r²SCAN+rVV10 gives Hg3AsSe4I (P63mc) a Bader volume averaged over Hg sites of 25.1 Å3, a Bader volume averaged over As sites of 26.2 Å3, a Bader volume averaged over Se sites of 29.1 Å3 and a Bader volume averaged over I sites of 41.8 Å3. DFT (r2SCAN) predicts that Hf3Pd12Au (P4/mmm) has a DOS at E$_F$ of 0.24 per eV per atom.